{"compound": "freestanding rutile-type SnO2 (P42/mnm) nanosheet with (001) faces and a thickness of 10 cation layers", "system": "with 1 HF taken up on each face per 23 Å² cell", "method": "r2SCAN+rVV10", "remark": "not checked against measurements; sensitive to the arrangement of H", "ECN of cation layer 7 from the higher-vacuum-level face": 6.0, "ECN of cation layer 8 from the higher-vacuum-level face": 6.0, "ECN of cation layer 9 from the higher-vacuum-level face": 5.9, "ECN of cation layer 10 from the higher-vacuum-level face": 4.8}